{"formula": "adsorbate-free Si(001)-(2x1)", "case": "band of the Si-H stretch of SiH2 bonded to Ge and Si (one mode per cell) at the reacting site after the step Si2H6(g) → Si2H5* + H* (at the two atoms of one dimer (bare Si and bare Ge)), cell area 2.4 nm²", "xc": "r2SCAN+rVV10", "remark": "the product may have lower forms", "harmonic wavenumber [cm^-1]": 2180, "Morse estimate of the anharmonic vibrational wave number [cm^-1]": 2101, "harmonic frequency of the deuterated isotopologue (D replacing H) [cm^-1]": 1561}